DFT results

r²SCAN gives an O atom (bonded to 1 In, 1 Ga and 2 Zn; 3.94 Å from the defect) at an O vacancy (charge 0; the missing O was bonded to 1 In, 1 Ga and 1 Zn; nearest metals In at 1.6 Å, Ga at 1.6 Å, Zn at 2.7 Å, Zn at 3.1 Å and Ga at 3.4 Å) in InGaZnO4 in the amorphous phase (remark: such values missed their lab check; a learned potential made the glass; the sign means little, as η is near 1) a quadrupole coupling C_Q of ¹⁷O of 3.45 MHz and a field-gradient asymmetry η of 0.95.